DFT results

Task: estimate the r2SCAN+SOC result for Ga3Ca3Si [P-1].
Answer: D(E) averaged from about 0.4 eV below to about 0.4 eV above EF 0.462 states/eV per atom

Q: What does SCAN+rVV10 give for PdAu5In2 [Pbam]?
A: The D(E) averaged from about 0.4 eV below to about 0.4 eV above EF is 0.359 states/eV per atom.

Q: What does r²SCAN give for a tin substitutional on aluminum (site 2 of 8) in Al12NbZr3 [P4mm] (1 out of 24)?
A: The D(E) averaged from about 0.4 eV below to about 0.4 eV above EF is 0.308 states/eV per atom.

Q: What does LDA give for Sc2Ge3S3Te3 [R3m]?
A: The D(E) averaged from about 0.4 eV below to about 0.4 eV above EF is 0.276 states/eV per atom.

Q: What does r²SCAN give for SnNi4Pd4Ge3 [Fmm2]?
A: The D(E) averaged from about 0.4 eV below to about 0.4 eV above EF is 0.248 states/eV per atom and the enthalpy of mixing ΔH_mix from the P21/m end members PdNiSn and PdNiGe is 22.98 meV/atom.

Task: estimate the HSE06 result for Y3GaO [Pm-3m].
Answer: D(E) averaged from about 0.4 eV below to about 0.4 eV above EF 0.520 states/eV per atom

Q: What does GGA-PBEsol give for Ir6MoV [P-6m2]?
A: The D(E) averaged from about 0.4 eV below to about 0.4 eV above EF is 0.529 states/eV per atom.

Q: What does GGA-PBEsol give for a molybdenum substitutional on titanium in B2 CoTi [Pm-3m] (1 out of 16)?
A: The D(E) averaged from about 0.4 eV below to about 0.4 eV above EF is 1.073 states/eV per atom, the electron spin polarization in an energy window around EF is 0.74 %, the net spin magnetic moment per cell is 2.331 μB and the maximum spin magnetic moment on a single atom is 0.234 μB.

Q: What does r2SCAN+SOC give for a neutral yttrium vacancy defect in ZnRu2YLa [Imm2] (30-atom supercell)?
A: The D(E) averaged from about 0.4 eV below to about 0.4 eV above EF is 0.621 states/eV per atom.

Q: What does r²SCAN give for a niobium substitutional on tantalum in Fe4TaHf [F-43m] (with 12.5% niobium)?
A: The D(E) averaged from about 0.4 eV below to about 0.4 eV above EF is 0.708 states/eV per atom, the electron spin polarization in an energy window around EF is 2.74 %, the net spin magnetic moment per cell is 59.46 μB and the maximum spin magnetic moment on a single atom is 2.407 μB.

Q: What does r2SCAN+rVV10 give for Hf3Zr4TaN8 [R-3m]?
A: The D(E) averaged from about 0.4 eV below to about 0.4 eV above EF is 0.314 states/eV per atom.

Q: What does r2SCAN+rVV10 give for a neutral oxygen vacancy defect (next to 1 Ru) in Ru2Ba3LiO9 [P-3m1] (30-atom supercell)?
A: The D(E) averaged from about 0.4 eV below to about 0.4 eV above EF is 0.634 states/eV per atom.

Q: What does r2SCAN+SOC give for a zirconium substitutional on strontium in Ga3Pd2Sr [P6/mmm] (with 16.7% zirconium)?
A: The D(E) averaged from about 0.4 eV below to about 0.4 eV above EF is 0.441 states/eV per atom.

Task: estimate the optB88-vdW result for a selenium substitutional on tellurium (site 3 of 3) in Pt3SnS5Te3 [P1] (1 out of 6).
Answer: D(E) averaged from about 0.4 eV below to about 0.4 eV above EF 0.195 states/eV per atom

Q: What does HSE06 give for a silver substitutional on platinum in Al2Cu2PtRhTi2 [P-4m2] (1 out of 4)?
A: The D(E) averaged from about 0.4 eV below to about 0.4 eV above EF is 0.396 states/eV per atom.

Task: estimate the GGA-PBEsol result for a nitrogen substitutional on oxygen (next to 1 Nb) in MoNbO5 [P4/nmm] (1 out of 20).
Answer: D(E) averaged from about 0.4 eV below to about 0.4 eV above EF 0.264 states/eV per atom

Task: estimate the GGA-PBEsol result for a neutral Zr-on-Zn antisite in ZrNi2Zn3 [P6/mmm] (36-atom cell).
Answer: D(E) averaged from about 0.4 eV below to about 0.4 eV above EF 0.562 states/eV per atom

Q: What does r²SCAN give for a gold substitutional on iridium in CuIr2Mg3 [C2/m] (1 out of 8)?
A: The D(E) averaged from about 0.4 eV below to about 0.4 eV above EF is 0.270 states/eV per atom.

Task: estimate the r²SCAN result for Mn substituting for Co (site 2 of 3) in FeCo5Pt6 [P4/mmm] (10% Mn).
Answer: D(E) averaged from about 0.4 eV below to about 0.4 eV above EF 0.736 states/eV per atom, electron spin polarization in an energy window around EF -54.06 %, net spin magnetic moment per cell 32.4 μB and maximum spin magnetic moment on a single atom 3.784 μB

Task: estimate the rev-vdW-DF2 result for SbNbSe4 [C2/m].
Answer: D(E) averaged from about 0.4 eV below to about 0.4 eV above EF 0.310 states/eV per atom

Q: What does r²SCAN give for a neutral silver-on-tin antisite defect (site 1 of 2) in Sn3AgPd12 [P4/mmm] (32-atom supercell)?
A: The D(E) averaged from about 0.4 eV below to about 0.4 eV above EF is 0.753 states/eV per atom.

Task: estimate the GGA-PBEsol result for a neutral gold-on-palladium antisite defect (site 1 of 3) in Ag2AuPd5 [Pbam] (32-atom supercell).
Answer: D(E) averaged from about 0.4 eV below to about 0.4 eV above EF 0.859 states/eV per atom

Q: What does r2SCAN+SOC give for Ge substituting for As in BaIr2BAs [I4mm] (1 in 5)?
A: The D(E) averaged from about 0.4 eV below to about 0.4 eV above EF is 0.365 states/eV per atom.

Task: estimate the r2SCAN+SOC result for a hafnium substitutional on yttrium (5-fold site) in Y4C5 [Pbam] (1 out of 16) (remark: doubtful: the cells may differ in a second way, such as a distortion that only some of them made, so their differences needn't come from the stated change).
Answer: D(E) averaged from about 0.4 eV below to about 0.4 eV above EF 0.288 states/eV per atom